Formula & Symmetry & Method & Remark & Result \\
\hline
tetragonal BaFeSi3 & I4mm & r²SCAN & - & principal component of the electric field gradient at the barium site 0.41 ×10²¹ V/m²; Ba-site field-gradient asymmetry parameter 0.00; magnitude of the Ba quadrupole coupling constant 2.32 MHz; highest nuclear quadrupole resonance frequency of barium 1.16 MHz; principal component of the electric field gradient at the iron site 5.42 ×10²¹ V/m²; Fe-site field-gradient asymmetry parameter 0.00 \\
MoRu5Ga4 & P4/mmm & r²SCAN & - & per-atom electron population of the occupied Ga(4p) states 2.0; occupied Ga 4p band centre relative to E_F -4.05 eV \\
hexagonal TmNiP & P63/mmc & r²SCAN & metallic, and in good metals electrons carry most of the heat & ratio of bulk modulus to shear modulus 1.96; longitudinal wave velocity 5.14 km s⁻¹; v_t 2.83 km s⁻¹; Debye-averaged speed of sound 3.15 km s⁻¹; Debye temp. 372 K; minimal lattice thermal conductivity (k_min) 0.94 W/(m·K) \\
tetragonal PdCu2Au & I4/mmm & r²SCAN & - & magnitude of the Cu quadrupole coupling constant 4.30 MHz; highest nuclear quadrupole resonance frequency of copper 2.15 MHz \\
VNiAs & Pnma & r²SCAN & - & mean Bader atomic volume of vanadium 10.7 Å^3; mean Bader atomic volume of nickel 11.8 Å^3; mean Bader atomic volume of arsenic 17.3 Å^3 \\
orthorhombic Ti4PtZn3 & Pmma & r²SCAN & - & mean Bader atomic volume of titanium 11.5 Å^3; mean Bader atomic volume of platinum 24.9 Å^3; mean Bader atomic volume of zinc 17.3 Å^3 \\
hexagonal Sr2Mg6Ag3 & P-62m & r²SCAN & - & imaginary dielectric function ε_2 (interband only) at 0.5 eV 77; imaginary dielectric function ε_2 (interband only) at 0.75 eV 51; imaginary dielectric function ε_2 (interband only) at 1 eV 36; imaginary dielectric function ε_2 (interband only) at 1.25 eV 19; imaginary dielectric function ε_2 (interband only) at 1.5 eV 14; imaginary dielectric function ε_2 (interband only) at 2 eV 6.4 \\
Mn2TiO6 & P-31m & r2SCAN+U & - & net spin moment 0.00 μB/atom \\